Computed values

Calculations on SnTe2 (Pa-3) (-3% biaxial strain in the (111) plane) with DFT (r2SCAN) yield a cell volume per atom of 36.0 Å3/atom.
Calculations on Ba2SrFeO6 (No. 87) with DFT (r2SCAN) yield a cell volume per atom of 15.0 Å3/atom.
With PET-OMat-S (machine-learned potential), we obtain for Pd4AuCuSn4 (No. 6) (+3.6% uniaxial strain along [010]) a cell volume per atom of 19.8 Å3/atom.
With PET-MAD-S 1.6 (machine-learned potential), we obtain for WMoRu5Ag (Amm2) (+1.6% biaxial strain in the (001) plane) a cell volume per atom of 14.5 Å3/atom.